Computed values

According to PET-OMat-S (machine-learned potential), SrMnZnP (P4/nmm) has a lowest optical phonon at the zone centre (negative if imaginary) of 34.99 cm⁻¹.
According to DFT-PBEsol, TaW₂B₄ (#71) has a lowest optical phonon at the zone centre (negative if imaginary) of 130.7 cm⁻¹, a reflectance at 589 nm of 68.36 %, a refractive index at 589 nm of 2.690 and a refractive index at 193 nm of 2.192.
According to r2SCAN+D3(BJ), C4H12Br6O4Ta2 (P-1) (at 1.5 GPa) has a lowest optical phonon at the zone centre (negative if imaginary) of 34.47 cm⁻¹.
At the PET-OMAD-S (machine-learned potential) level, Zn4Sn3SiAs8 (C2) shows a lowest optical phonon at the zone centre (negative if imaginary) of 43.27 cm⁻¹.